DFT results

With r2SCAN+rVV10, we obtain for intermetallic GdCuZn₂ (Cmcm) a volume of 17.2 Å³ per atom.